Within LDA, Pt at a substitutional site in hcp nickel (1/36 substitution) is found to have a density of states within about 0.4 eV of the Fermi energy of 1.700 states/eV per atom, a degree of spin polarisation around E_F of -63.54 %, a M_tot per cell of 22.5 μ_B and a largest single-site spin moment (m_max) of 0.645 μ_B.
Within MS-PBEl, ordered Mg₂.₅Zn₀.₅In (space group C2/m) is found to have a density of states within about 0.4 eV of the Fermi energy of 0.373 states/eV per atom.